Computed values

[HSE06] baddeleyite (ZrO2), (Sc_{Zr} + Y_{Zr}) complex, charge -1, spin 1/2, about C1 symmetry, nucleus: Zr with 7 O at 2.06 to 2.19 Å, 2.18 Å from the atom with the most spin (remark: this charge is never the stable one): ⁹¹Zr quadrupole coupling constant CQ = -26.4 MHz, EFG asymmetry parameter η = 0.57, net spin within the atom's Voronoi cell = -0.013 electrons, integrated s spin density inside the atomic PAW sphere = -0.003 electrons, integrated p spin density inside the atomic PAW sphere = -0.001 electrons, d-orbital spin population in the atom's PAW sphere = -0.011 electrons
[DD-PBE0 on HSE06 geometries] ZrHfO4 in Pc, no. 7, (La_{Hf} + Ti_{Hf}) complex, polar orthorhombic phase, Hf and Zr in alternate (001) planes, charge 0, spin 1/2, about C1 symmetry, nucleus: Zr with 7 O at 2.03 to 2.29 Å, 2.26 Å from the atom with the most spin (remark: not checked against measurements; a lower, rearranged state exists): ⁹¹Zr quadrupole coupling constant CQ = -32.4 MHz